Simulation summary

1. tetragonal Co2FeRh (space group I-4m2): LDA (remark: doubtful) mean atomic volume 11 Å^3/atom
2. monoclinic FeNi5 (space group C2/m): PBEsol net magnetization 0.9 μB per atom
3. AgHgInTe3 (space group Cm): PBEsol computed band gap 0.0 eV
4. rhombohedral BrCl2Rb (space group R-3m), under biaxial strain of -1% in the (0001) plane: HSE06 computed band gap 3.8 eV
5. hexagonal BaSi4Y (space group P6/mmm): PET-OMat-S (machine-learned potential) bulk modulus B0 62 GPa
6. triclinic AgBrCl3Ga (space group P1): PBEsol (remark: without LO-TO splitting) ω_max(Γ) 351 cm-1
7. tetragonal Co4Sc3Ta (space group P4/mmm), under biaxial strain of +1% in the (001) plane: MACE-MPA-0 (machine-learned potential) mean atomic volume 15 Å^3/atom
8. trigonal Au2CoIn2 (space group P3m1): PBEsol lowest optical phonon frequency at Γ (imaginary shown as negative) 65.32 cm-1
9. monoclinic Ni2PbV (space group P2_1/m), at the lattice parameters of VNi2Ge: r2SCAN electronic density of states near the Fermi level (within about 0.2 eV) 0.698 states/eV per atom
10. trigonal Hg3S6Te2Zn5 (space group P3m1), +0.5% uniaxial deformation along [0001]: Stillinger-Weber (force field) strain-induced change in total energy 0.166 meV/atom, longitudinal stress in uniaxial tension (+) or compression (−) 0.445 GPa
11. monoclinic C3H5N5 (space group P2_1/c), at a pressure of 2 GPa: HSE06+D3(BJ) computed band gap 4.9 eV
12. cubic BaPd5 (space group F-43m): PET-OMat-S (machine-learned potential) c11 118.2 GPa, c12 80.42 GPa, c44 -53.27 GPa